{"compound": "reaction of the Cl⁻ anion with Ga(OH)2(H2O)–OGa(OH)2(H2O) (model compound for Ga2O3) that cleaves the Ga–O linkage in water", "system": "3 further explicit waters, etchant at 1 mol/L, a path on which the metal first binds the new group", "method": "ωB97M-V/SMD//B3LYP-D4", "remark": "this method missed its lab check; the metal has fewer neighbors than in many solids, so may react far more easily than its film; the metal may hold too few waters; ωB97M-V's barriers on metals are below measured ones; forms with a further bridge, which can be much lower, were left out", "Gibbs free energy barrier at 25 °C (largest rise from the reactants or any preceding minimum) [kJ mol⁻¹]": 25.4, "log10(k_Eyring/s⁻¹) per bond at 25 °C with 1 mol/L etchant": 8.3}
{"compound": "BuSH adsorbed on Mo(110), with half a layer of O in threefold hollows (2×1)", "system": "coverage 0.89 per nm², intact", "method": "r2SCAN+rVV10", "remark": "not checked against measurements; at best metastable, as a reacted form is lower in r2SCAN+rVV10", "ΔE_ads (negative means binding) [eV]": -1.45}
{"compound": "amorphous Ga-Zn oxide (Ga:Zn = 1:5)", "system": "Zn atom (bonded to 3 O and 1 H; to 4 O without the defect; 1.74 Å from the defect) at an O vacancy holding one H (charge +1; as H on metal; the missing O was bonded to 1 Ga and 3 Zn; nearest metals Zn at 1.5 Å, Zn at 2.1 Å, Zn at 2.1 Å, Ga at 2.4 Å and Zn at 3.4 Å)", "method": "LAK on r2SCAN geometries", "remark": "such values missed their lab check; a learned potential made the glass", "⁶⁷Zn NMR quadrupolar coupling parameter C_Q [MHz]": 16.1}
{"compound": "Lu,Nb-codoped polar orthorhombic HfO2 (Pca2₁) with 12.5% Lu and 12.5% Nb on the cation sites", "system": "stress-free, one quasi-random Hf24Lu4Nb4O64 cell, single domain, axis 1 the long one and 3 along the polarization as counted from fluorite", "method": "r2SCAN+rVV10", "remark": "not checked against measurements", "piezoelectric coefficient d33 [pm/V]": -2.1, "piezoelectric coefficient d31 [pm/V]": -3.8, "piezoelectric coefficient d32 [pm/V]": -2.0, "piezoelectric coefficient d15 [pm/V]": -3.2, "piezoelectric coefficient d24 [pm/V]": 8.0, "d33,f (clamped film, along c) [pm/V]": -3.86}